Computed values

La3Si2C2 (space group I4/mmm, No. 139) by DFT (r2SCAN) → heat of formation -0.5 eV per atom
Pd2CuSn (space group P4/mmm, No. 123) by PET-OMat-S (machine-learned potential) → heat of formation -0.4 eV per atom
TaCoNiAl5 (space group Pmm2) by DFT (r2SCAN) → heat of formation -0.3 eV per atom
NbNiSi (space group Imma, No. 74) by DFT (PBEsol) → heat of formation -0.7 eV per atom
Be12Ta (space group I4/mmm, No. 139) by PET-OMat-S (machine-learned potential) → heat of formation -0.2 eV per atom
HfTe (space group P-6m2, No. 187) by DFT (r2SCAN) → heat of formation -0.8 eV per atom
In3Al3P5Sb (space group P3m1, No. 156) by hybrid DFT (HSE06) (remark: doubtful: it includes the strain energy of another functional's geometry) → heat of formation -0.4 eV per atom
CrCu3 (space group Pmmn) by DFT (r2SCAN) (remark: not the ground state; doubtful: it includes the strain energy of another functional's geometry) → heat of formation 0.2 eV per atom
C11H24Cl6In2Te2 (space group P-1, No. 2) by mBEEF (remark: doubtful: it includes the strain energy of another functional's geometry) → heat of formation -0.4 eV per atom
Mg2Hg2BeZn3S8 (space group Pm) by PET-OMAD-S (machine-learned potential) → heat of formation -0.8 eV per atom
In6MoO12 (space group R-3) by DFT (PBEsol) → heat of formation -1.7 eV per atom
ScV2B6 (space group P6/mmm) by DFT (PBEsol) → heat of formation -0.9 eV per atom
Sr2Ni2Al (space group Immm, No. 71) by BEEF-vdW → heat of formation -0.2 eV per atom
PtCo5 (space group P-62m, No. 189) by PET-OMat-S (machine-learned potential) → heat of formation 0.0 eV per atom
Nb3Ru3Ge2Si (space group P31m, No. 157) by DFT (r2SCAN) (remark: doubtful: it includes the strain energy of another functional's geometry) → heat of formation -0.6 eV per atom
Sr2CoZnO2S2 (space group P3m1, No. 156) by DFT (r2SCAN) → heat of formation -2.0 eV per atom